Calculated properties

formula; space group; system; functional; remark; magnetic moment [Bohr magnetons per atom]
Ce2O2S; No. 164; (11-20) facet, 7.8 Å thick; HSE06 hybrid DFT; -; 0.40
AlZnFe2; No. 119; (100) facet, 7.2 Å thick; vdW-DF2; -; 1.15
CoPt2Pd; R-3m; (11-20) surface, 5.4 Å film; r2SCAN meta-GGA; -; 0.87
NaLiMnBr4; I-4; -; vdW-DF-C09; -; 0.71
MgLa2VO6; R-3; (11-20) surface, 8.3 Å film; r2SCAN meta-GGA; -; 0.10
NiCo3; No. 194; (0001) facet, 7.9 Å thick; DFT-LDA; -; 1.37
Co3TaTi2; No. 123; (101) facet, 11.0 Å thick; r²SCAN+rVV10; -; 0.49
NaMnCl3; R-3; -; DD-RSH-CAM; -; 1.00
MoZrTi2Se6S2; No. 5; -; HSE06 hybrid DFT; -; 0.17
MnAuZn2; I-4m2; (100) surface, 6.0 Å film; vdW-DF2; -; 0.99
Zn4Pt5Fe; No. 123; (110) facet, 4.0 Å thick; PBEsol+SOC; -; 0.35
Mg2MnPd3; P-3m1; (10-10) surface, 3.8 Å film; DFT (PBEsol); not the ground state; 0.78